DFT results

- ordered Ga0.5Al0.5Sb (P-4m2, tetragonal), iron interstitial defect, an ordered alloy: r2SCAN+rVV10 with HSE06 band edges (remark: a lower state may be missing) ZPL for capture of a valence-band hole (initial charge state 0) 0.81 eV, relaxation energy E_rel (hole capture, initial charge 0) 0.17 eV, average vibrational quantum for hole capture by a center of charge 0 24 meV, lower bound on the HR factor for hole capture at charge 0 7.2, classical barrier height Eb for nonradiative h⁺ capture at q = 0 0.60 eV, emission FWHM at 300 K for hole capture in charge state 0 0.23 eV
- ordered In0.75Al0.25As (P-43m, cubic), lithium dopant on an aluminum site, an ordered alloy: DD-RSH-CAM (remark: not converged with the cell's size) zero-phonon line energy E_ZPL for capture of an electron by the defect with charge -1 0.94 eV, dFC (electron capture, initial charge state -1) 0.35 eV, average phonon energy ⟨ħω⟩ for electron trapping at a defect of charge -1 24 meV, Huang–Rhys factor (lower bound) for electron capture in the -1 charge state 14.3, classical nonradiative multiphonon (NMP) barrier for electron capture in charge state -1 0.26 eV, photoluminescence peak energy for radiative recombination of a conduction-band electron with the defect in charge state -1 0.60 eV
- Al7BN8 (Cm, monoclinic), lead dopant on a boron site, an ordered alloy: HSE06 (remark: a charge may not be stable; this method missed its lab check on levels) ZPL for capture of a valence-band hole (initial charge state 0) 2.80 eV, relaxation energy E_rel (hole capture, initial charge 0) 0.93 eV, average vibrational quantum for hole capture by a center of charge 0 72 meV, lower bound on the HR factor for hole capture at charge 0 12.9, classical barrier height Eb for nonradiative h⁺ capture at q = 0 0.95 eV, peak photon energy emitted if hole capture by the 0 charge state is radiative 1.87 eV
- ordered In0.5Al0.5P (P-4m2, tetragonal), palladium dopant on an indium site: DD-RSH-CAM zero-phonon line energy E_ZPL for capture of an electron by the defect with charge 0 1.48 eV, dFC (electron capture, initial charge state 0) 0.19 eV, average phonon energy ⟨ħω⟩ for electron trapping at a defect of charge 0 36 meV, Huang–Rhys factor (lower bound) for electron capture in the 0 charge state 5.4, classical nonradiative multiphonon (NMP) barrier for electron capture in charge state 0 2.11 eV, photoluminescence peak energy for radiative recombination of a conduction-band electron with the defect in charge state 0 1.28 eV